First-principles data

Task: estimate the r²SCAN+rVV10 result for BiP [C2/m].
Answer: exfoliation energy (E_exf) 29.3 meV Å⁻², E_exf per atom 143 meV per atom, density of states D(E_F) of the free-standing layer 0.11 per eV per atom, single-layer work function Φ 4.14 eV and vertical distance between the top and bottom atoms of a layer 2.87 Å

Q: What does r²SCAN+rVV10 give for SbTeBr [P3m1, No. 156]?
A: The exfoliation energy (E_exf) is 17.7 meV Å⁻², the E_exf per atom is 89 meV per atom, the vacuum potential jump across the isolated layer is 0.98 eV and the vertical distance between the top and bottom atoms of a layer is 3.52 Å.

Task: estimate the r²SCAN+rVV10 result for C₄H₁₀N₄Na₂O₇ [P1̄, No. 2].
Answer: exfoliation energy (E_exf) 21.3 meV Å⁻², E_exf per atom 21 meV per atom, ionisation energy I of the free-standing layer 4.85 eV and depth of the monolayer conduction band minimum below the vacuum level 1.67 eV

Task: estimate the r²SCAN+rVV10 result for SnSbSe₄ [P2/m, No. 10].
Answer: exfoliation energy (E_exf) 17.5 meV Å⁻², E_exf per atom 74 meV per atom, interlayer binding energy for an energetically more favourable stacking 18.9 meV Å⁻², density of states D(E_F) of the free-standing layer 0.34 per eV per atom and single-layer work function Φ 5.39 eV

Task: estimate the r²SCAN+rVV10 result for Re₂O₅(SO₄)₂ [Pba2, No. 32].
Answer: exfoliation energy (E_exf) 15.9 meV Å⁻², E_exf per atom 38 meV per atom, vacuum potential jump across the isolated layer 1.52 eV and vertical distance between the top and bottom atoms of a layer 4.46 Å

Task: estimate the r²SCAN+rVV10 result for Ag2ReBr6 [R-3].
Answer: exfoliation energy (E_exf) 15.0 meV Å⁻², E_exf per atom 68 meV per atom and ionisation energy I of the free-standing layer 6.36 eV

Task: estimate the r²SCAN+rVV10 result for LiRuCl₂F₄ [P4̄2₁m, No. 113].
Answer: exfoliation energy (E_exf) 16.4 meV Å⁻², E_exf per atom 24 meV per atom, interlayer binding energy for an energetically more favourable stacking 17.0 meV Å⁻² and ionisation energy I of the free-standing layer 7.71 eV

Task: estimate the r²SCAN+rVV10 result for lutetium orthothiophosphate (LuPS₄) [P2₁/c, No. 14].
Answer: exfoliation energy (E_exf) 15.0 meV Å⁻², E_exf per atom 50 meV per atom, ionisation energy I of the free-standing layer 6.77 eV, depth of the monolayer conduction band minimum below the vacuum level 4.10 eV and vertical distance between the top and bottom atoms of a layer 5.13 Å